Computed values

Ba₂SrPbTe₄ [P2/m] by AM05 (remark: doubtful: it includes the strain energy of another functional's geometry) -> formation energy -1.37 eV per atom
CaPdCu [Imma] by optPBE-vdW (remark: doubtful: it includes the strain energy of another functional's geometry) -> formation energy -0.53 eV per atom